Computed values

optB88-vdW gives a Ge_Ga center in GaInCu2Te4 (I-42m) (1 in 4) (remark: doubtful: it includes the strain energy of another functional's geometry) a substitution energy of 1.0 eV.

r2SCAN meta-GGA gives a Zn_In center (site 1 of 3) in Ga3In3B2As8 (Pm) (1 in 6) a substitution energy of 0.1 eV.